Computed values

Calculations on the surface reaction SiH3N(C(CH3)(NCH3))(CH3)(ads) → Me-amd(ads) + SiH3(ads) on Rh(111) (Me-amd: N,N'-dimethylacetamidinate) with RPBE//rev-vdW-DF2 (remark: it probably has a faster way to split; only an estimate, as no saddle converged; a reactant or product has no intact minimum) yield a transition-state energy referenced to the vapour-phase reactant of 0.30 eV.

Calculations on the reaction SiH4* → SiH3* + H* on Mo(110) precovered with 8.0 O per nm² (1.12 nm² cell) with r2SCAN+rVV10//rev-vdW-DF2 (remark: the same calculation in rev-vdW-DF2 missed its lab check on clean surfaces' barriers; the layer rearranges into a higher form than its reference, and a lower one may exist; the top lies below the separated reactants or products) yield a transition-state energy referenced to the vapour-phase reactant of -2.27 eV.